Computed values

We ran DD-RSH-CAM on a neutral O vacancy (site 8 of 8) in MgZn7O8 (Cm) (32-atom cell) and found that its theoretical width of the largest electronic gap close to E_F is 3.236 eV and its theoretical energy of the lowest unoccupied state relative to the highest occupied state is 3.236 eV.